With HSE06, we obtain for the (001) surface plane of BaSr$_{2}$Pd [Cmcm, #63] (5.2 Å thin film) (remark: doubtful: it includes the strain energy of another functional's geometry) a surface formation energy of 0.36 J/m².